Calculated properties

With HSE12s, we obtain for a two-dimensional (2D) nanosheet of Cl$_3$Ti (space group C2/c) (2 layers) (remark: doubtful: the cells may differ in a second way, such as a distortion that only some of them made, so their differences needn't come from the stated change) a computed E$_g$ of 3.25 eV.

With HSEsol, we obtain for GaHfPdRu (space group I$\bar{4}$m2) a computed E$_g$ of 0.00 eV.

With HSE06, we obtain for the (100) surface of Cs2GeF2Cl4 (space group I4/mmm) (7.0 Å film) a computed E$_g$ of 5.00 eV.

With PBEsol, we obtain for a (10$\bar{1}$1) slab of Au$_3$Pd$_3$Sc (space group R$\bar{3}$) (11.8 Å film) a computed E$_g$ of 0.00 eV.